Computed values

- low-density a-InGaZnO4 (ρ = 4.75 g/cm³), O atom (bonded to 2 In and 1 Ga at 1.90 to 2.20 Å), pristine, quenched model 8: HSE06 on r²SCAN geometries (remark: such values missed their lab check; a learned potential made the glass) quadrupole coupling C_Q of ¹⁷O 5.42 MHz